With r²SCAN+rVV10, we obtain for SnPt₂S₆ (No. 12) a shear modulus of 27.7 GPa, a Young's modulus of 69.1 GPa, a Poisson ratio of 0.25, a density of 6.27 g/cm³, a hydrostatic bulk modulus of 31.8 GPa and a universal anisotropy index of 5.4.
Calculations on InZnKBr₄ (No. 11) with r²SCAN+rVV10 yield a quadrupole coupling size (Zn) of 3.26 MHz, a highest NQR line (Zn) of 0.892 MHz, a field gradient Vzz (In) of -1.50 ×10²¹ V/m², a field gradient's asymmetry (In) of 0.26, a quadrupole coupling size (In) of 28.0 MHz and a highest NQR line (In) of 4.64 MHz.